{"compound": "AsFSrZn", "space_group": "P4/nmm", "system": "fixed BaZnAsF cell", "method": "LDA", "remark": "without LO-TO splitting", "highest zone-center phonon frequency [cm⁻¹]": 261}
{"compound": "A15 trivanadium silicide", "space_group": "Pm-3n", "system": "uniaxially strained by -2% along [110]", "method": "HSE06", "remark": "without LO-TO splitting", "highest zone-center phonon frequency [cm⁻¹]": 374}
{"compound": "gadolinium niobate", "space_group": "I4_1/amd", "system": "fixed GdVO4 cell", "method": "SevenNet-l3i5 (machine-learned potential)", "remark": "without LO-TO splitting", "highest zone-center phonon frequency [cm⁻¹]": 934}
{"compound": "Ga2Rh2Sn", "space_group": "P-3m1", "method": "PET-OMat-S (machine-learned potential)", "remark": "without LO-TO splitting", "highest zone-center phonon frequency [cm⁻¹]": 223}
{"compound": "ordered Hg0.5Mg0.5Se0.75Te0.25", "space_group": "P-4m2", "system": "(100) in-plane biaxial strain of -0.8%", "method": "PBEsol", "remark": "without LO-TO splitting", "highest zone-center phonon frequency [cm⁻¹]": 287}
{"compound": "ordered Mg0.75Hg0.25O", "space_group": "P4/mmm", "method": "PBEsol", "remark": "without LO-TO splitting", "highest zone-center phonon frequency [cm⁻¹]": 573}
{"compound": "GaMg2N4P", "space_group": "Pmn2_1", "system": "(001) in-plane biaxial strain of -0.8%", "method": "r2SCAN", "remark": "without LO-TO splitting", "highest zone-center phonon frequency [cm⁻¹]": 940}
{"compound": "IGZO", "space_group": "R3m", "system": "uniaxially strained by -3% along [11-20]", "method": "PBEsol", "remark": "without LO-TO splitting", "highest zone-center phonon frequency [cm⁻¹]": 627}
{"compound": "PtTe5", "space_group": "Cmmm", "method": "rVV10", "remark": "without LO-TO splitting", "highest zone-center phonon frequency [cm⁻¹]": 148}
{"compound": "Cl6HgSn", "space_group": "R-3", "method": "PBEsol", "remark": "without LO-TO splitting", "highest zone-center phonon frequency [cm⁻¹]": 296}
{"compound": "ordered In0.25Ga0.5Al0.25Sb0.5As0.5", "space_group": "Cm", "method": "r2SCAN", "remark": "without LO-TO splitting", "highest zone-center phonon frequency [cm⁻¹]": 336}
{"compound": "ordered Ba0.8Ca0.2Se", "space_group": "R-3m", "method": "HSE06", "remark": "without LO-TO splitting", "highest zone-center phonon frequency [cm⁻¹]": 215}
{"compound": "CdGa2Sc3", "space_group": "P4/mmm", "method": "HSE06", "remark": "without LO-TO splitting", "highest zone-center phonon frequency [cm⁻¹]": 233}
{"compound": "Ti2GeO6", "space_group": "P-31m", "method": "MACE-MPA-0 (machine-learned potential)", "remark": "without LO-TO splitting", "highest zone-center phonon frequency [cm⁻¹]": 700}
{"compound": "MoTa3W2", "space_group": "P4/mmm", "method": "PBEsol", "remark": "without LO-TO splitting", "highest zone-center phonon frequency [cm⁻¹]": 229}
{"compound": "B11 CuTi", "method": "PBEsol", "remark": "without LO-TO splitting", "highest zone-center phonon frequency [cm⁻¹]": 311}
{"compound": "Mg2N3Ta", "space_group": "C2/c", "method": "PBEsol", "remark": "without LO-TO splitting", "highest zone-center phonon frequency [cm⁻¹]": 796}
{"compound": "CaScZn4", "space_group": "Pmmm", "system": "(001) in-plane biaxial strain of -1%", "method": "HSE06", "remark": "without LO-TO splitting", "highest zone-center phonon frequency [cm⁻¹]": 232}
{"compound": "V5Al", "space_group": "Cmmm", "system": "at 5 GPa", "method": "r2SCAN", "remark": "without LO-TO splitting", "highest zone-center phonon frequency [cm⁻¹]": 410}
{"compound": "hcp cadmium", "system": "at 1.5 gigapascals", "method": "SOGGA", "remark": "without LO-TO splitting", "highest zone-center phonon frequency [cm⁻¹]": 113}
{"compound": "FeB-type zirconium monogermanide", "method": "PET-MAD-S 1.6 (machine-learned potential)", "remark": "without LO-TO splitting", "highest zone-center phonon frequency [cm⁻¹]": 237}
{"compound": "In2LiS2Sb", "space_group": "I-4m2", "method": "PBEsol", "remark": "without LO-TO splitting", "highest zone-center phonon frequency [cm⁻¹]": 387}
{"compound": "AgAsBa2", "space_group": "R-3m", "method": "LDA", "remark": "without LO-TO splitting", "highest zone-center phonon frequency [cm⁻¹]": 130}
{"compound": "HgRuZr2", "space_group": "P4/mmm", "system": "fixed Zr2RuZn cell", "method": "r2SCAN", "remark": "without LO-TO splitting", "highest zone-center phonon frequency [cm⁻¹]": 240}